Computed values

We ran SevenNet-l3i5 (machine-learned potential) on monoclinic HfZrS₃Te (Cm) (remark: doubtful: it includes the strain energy of another functional's geometry) and found that its heat of formation is -1.38 eV per atom.
We ran LDA on a (11-20)-oriented surface of trigonal Ga₃P₂Sb (P3m1) (4.0 Å thick) and found that its avg. NN distance rNN is 2.326 Å, its extent of the slab's atomic coordinates along the surface normal is 3.020 Å and its minimum distance between any two atoms is 2.269 Å.
When monoclinic Ag₂CuSn (P2₁/m) is calculated with optB86b-vdW, the electronic density of states near the Fermi level (within about 0.2 eV) is 0.248 states/eV per atom.
When a (100)-oriented surface of orthorhombic WVO₄ (Cmmm) (6.6 Å thick) is calculated with PBE, the net spin moment is 0.22 μB per atom.
When monoclinic Ca₂Pd₂In (C2/c) is calculated with r²SCAN, the average volume per atom is 23.0 A^3/atom.
When I substituting for Se (site 1 of 3) in trigonal Hf₂ZrSe₆ (P-3m1) (site fraction 1/24) is calculated with PBEsol (remark: doubtful: it includes the strain energy of another functional's geometry), the ΔE_sub is 0.35 eV.
When neutral Sn on the Pb site in a sheet of PbSi₃C₃Sn (cell size N_atoms = 32) is calculated with PBE+D3 (remark: doubtful), the electron work function is 4.07 eV.
We ran MACE-MPA-0 (machine-learned potential) on Zr substituting for Ti in tetragonal TiTaMo₆ (P4/mmm) (site fraction 1/4) and found that its ΔE_sub is 0.59 eV.
We ran SevenNet-l3i5 (machine-learned potential) on a (10-10)-oriented surface of NiAs-type TiS (11.3 Å thick) and found that its E_surf is 0.75 J/m^2.
We ran HSE06@PBE on the (11-20) surface of MgHgZnS3 (P3m1) (4.0 Å film) and found that its CBM depth below vacuum is 3.23 eV.
We ran LDA on a sheet of 1T-CrTe2 (P-3m1) (4 layers) and found that its net spin moment is 0.79 μB per atom.
We ran r²SCAN on a (010)-oriented surface of orthorhombic PdSeS (Pca2₁) (5.7 Å thick) (remark: doubtful: it includes the strain energy of another functional's geometry) and found that its E_surf is 0.40 J/m^2.
We ran PBE on the (010) surface of MgBe3O4 (Cm) (7.1 Å film) and found that its CBM depth below vacuum is 1.91 eV.
We ran PBE on a (100)-oriented surface of orthorhombic In₃PAsSb (Imm2) (8.7 Å thick) and found that its CBM depth below vacuum is 4.05 eV.
We ran PBE on a neutral As monovacancy (site 4 of 4) in monoclinic GaAl₂BAs₄ (Pm) (32-site supercell, all Δμ = 0 relative to the elemental phases) and found that its ΔEf is 3.01 eV.
We ran PBEsol on neutral Cu on the Ti site in trigonal TiCuAl (P3m1) (27-site supercell, all Δμ = 0 relative to the elemental phases) (remark: doubtful: it includes the strain energy of another functional's geometry) and found that its ΔEf is 0.24 eV.
When As substituting for Ge in orthorhombic Pt₂GeSi (Pmc2₁) (site fraction 1/8) is calculated with PBEsol, the cell parameter a is 3.671 Å, the b is 6.006 Å, the c is 5.669 Å, the doped-site bond distance d_avg, averaged over the 8 nearest neighbours is 2.680 Å and the relative change in mean atomic volume is 0.462 %.
We ran r²SCAN on a (001)-oriented surface of orthorhombic InBeN (Cmce) (7.5 Å thick) (remark: doubtful: it includes the strain energy of another functional's geometry) and found that its E_surf is 1.55 J/m^2.
When a 2D sheet of GaTe is calculated with r²SCAN, the valence band maximum below the vacuum level is 5.26 eV.
We ran PBEsol on cubic Cs₂MnF₆ (Fm-3m) and found that its theoretical VBM–CBM gap is 2.51 eV.
When Y2AlSi2 (C2/m) (under +1.5% of biaxial strain in the (001) plane) is calculated with r²SCAN, the electronic density of states near the Fermi level (within about 0.4 eV) is 0.400 states/eV per atom.
We ran r²SCAN on a (111)-oriented surface of L12 Fe₃Ge (8.4 Å thick) and found that its electronic density of states near the Fermi level (within about 0.2 eV) is 0.716 states/eV per atom, its DOS spin polarization near EF is -34.32 % and its maximum local spin moment is 2.792 μB.
When Ta substituting for Nb in trigonal NbMoC₂ (P-3m1) (25% Ta substitution) is calculated with r²SCAN, the electronic density of states near the Fermi level (within about 0.4 eV) is 0.593 states/eV per atom.
We ran PBE+D3(BJ) on a 2D sheet of hexagonal BiTeCl (P6₃mc) (number of layers: 1) and found that its energy of cleavage is 0.30 J/m^2.
When N substituting for O in monoclinic NaOH (site fraction 1/8) is calculated with PBEsol (remark: doubtful), the maximum local spin moment is 0.299 μB.
We ran HSE06 on a 2D sheet of Sn₂PbGe₃Se₆ and found that its theoretical VBM–CBM gap is 1.44 eV.
We ran PBE on cubic Cd₈TeSe₆S (F-43m) and found that its directionally averaged hole effective mass (harmonic mean) is 0.142 m₀ and its mixing enthalpy with respect to P-43m Cd₄Se₃S and P-43m Cd₄TeSe₃ is 5.415 meV/atom.
We ran HSE06@PBE on a sheet of TlInAl2Br8 (P-1) (2 layers) and found that its valence band maximum below the vacuum level is 6.73 eV.
We ran PW91 on rhombohedral NiSnBr₆ (R3) (remark: doubtful: it includes the strain energy of another functional's geometry) and found that its heat of formation is -0.66 eV per atom.
When a (001)-oriented surface of rocksalt KF (15.9 Å thick) is calculated with PBE+D3, the valence band maximum below the vacuum level is 6.04 eV. Experiment gives KF (Fm-3m) an ionisation energy of 10.44 eV (photoelectric threshold).
When CsCl-type BeCo is calculated with PW91, the electronic density of states near the Fermi level (within about 0.4 eV) is 0.889 states/eV per atom, the DOS spin polarization near EF is -22.14 % and the maximum local spin moment is 0.207 μB.
When HfMoCN (P3m1) is calculated with r²SCAN, the electronic density of states near the Fermi level (within about 0.2 eV) is 0.362 states/eV per atom and the mean carrier speed at the Fermi energy is 3.556 10⁵ m/s.